{"compound": "arsenic triselenide", "system": "2D sheet, uniaxial strain εxx = -2.4%, x ∥ shortest lattice vector", "method": "DFT (PBEsol)", "VBM depth below vacuum [eV]": 4.97}
{"compound": "magnesium iodide", "system": "2D sheet", "method": "vdW-DF-C09", "VBM depth below vacuum [eV]": 5.95}
{"compound": "tin monoxide", "system": "2D sheet, uniaxial strain εxx = +0.5%, x ∥ shortest lattice vector", "method": "DFT (r2SCAN)", "VBM depth below vacuum [eV]": 5.78}
{"compound": "WS2", "system": "sheet", "method": "revPBE", "VBM depth below vacuum [eV]": 5.64}
{"compound": "GeS4Sb2", "system": "2D sheet", "method": "vdW-DF-cx", "remark": "doubtful", "VBM depth below vacuum [eV]": 5.98}
{"compound": "MoSeTe", "system": "2D sheet", "method": "HSE06@PBE", "VBM depth below vacuum [eV]": 5.05}
{"compound": "cadmium fluoride", "system": "2D sheet, uniaxial strain εxx = +3.2%, x ∥ shortest lattice vector", "method": "RPBE", "VBM depth below vacuum [eV]": 8.49}
{"compound": "gallium telluride", "system": "2D sheet, with the lattice vectors of GaSe", "method": "PBE+D3(BJ)", "VBM depth below vacuum [eV]": 4.31}
{"compound": "S3SeW2", "system": "2D sheet, uniaxially strained in-plane by +0.5%, normal to a shortest lattice vector", "method": "hybrid DFT (HSE06)", "remark": "doubtful", "VBM depth below vacuum [eV]": 5.72}
{"compound": "Sb2Se2Te", "system": "sheet, +2.25% biaxial strain in its plane", "method": "DFT (PBEsol)", "remark": "doubtful", "VBM depth below vacuum [eV]": 5.58}
{"compound": "antimony trisulfide", "system": "2D sheet, uniaxial strain εxx = +4.8%, x ∥ shortest lattice vector", "method": "DFT (LDA)", "VBM depth below vacuum [eV]": 5.79}
{"compound": "BrMoTe4", "system": "2D sheet, uniaxially strained in-plane by -1%, normal to a shortest lattice vector", "method": "DFT (PBEsol)", "VBM depth below vacuum [eV]": 5.09}
{"compound": "GeSSe", "system": "2D sheet", "method": "DFT (r2SCAN)", "remark": "doubtful", "VBM depth below vacuum [eV]": 6.09}
{"compound": "SnSSe", "system": "sheet, +1.5% biaxial strain in its plane", "method": "HSE06@PBE", "remark": "doubtful", "VBM depth below vacuum [eV]": 6.71}
{"compound": "H2O2Zn", "system": "2D sheet", "method": "LDA+U", "VBM depth below vacuum [eV]": 4.46}
{"compound": "CdCl4Mg", "system": "2D sheet, with the lattice vectors of MgZnCl4", "method": "DFT (PBEsol)", "VBM depth below vacuum [eV]": 7.71}
{"compound": "Cl4Cr3InO4", "system": "2D sheet", "method": "DFT (PBEsol)", "remark": "doubtful", "VBM depth below vacuum [eV]": 5.48}
{"compound": "WSSe", "system": "sheet, +1.6% biaxial strain in its plane", "method": "LAK", "remark": "doubtful", "VBM depth below vacuum [eV]": 5.13}
{"compound": "HfS4Zr", "system": "2D sheet, uniaxial strain εxx = +1.2%, x ∥ shortest lattice vector", "method": "DFT (PBE)", "VBM depth below vacuum [eV]": 6.46}
{"compound": "MgO2Sn", "system": "2D sheet, -2% equibiaxial in-plane strain", "method": "DFT (PBE)", "VBM depth below vacuum [eV]": 5.05}
{"compound": "BiTe3V", "system": "2D sheet, with the lattice vectors of BiSbTe3", "method": "r2SCAN+D3(BJ)", "remark": "doubtful", "VBM depth below vacuum [eV]": 4.93}
{"compound": "cadmium chloride", "system": "2D sheet, uniaxially strained in-plane by +2%, normal to a shortest lattice vector", "method": "DFT (PBE)", "VBM depth below vacuum [eV]": 8.03}
{"compound": "Hf2S4Se2Zr", "system": "2D sheet, uniaxial strain εxx = +3.2%, x ∥ shortest lattice vector", "method": "DFT (PBE)", "VBM depth below vacuum [eV]": 6.13}
{"compound": "In3GaTe2Se2", "system": "sheet, +2% uniaxial strain in its plane, at right angles to a shortest lattice vector, other dimensions held", "method": "PBE+D3", "VBM depth below vacuum [eV]": 5.58}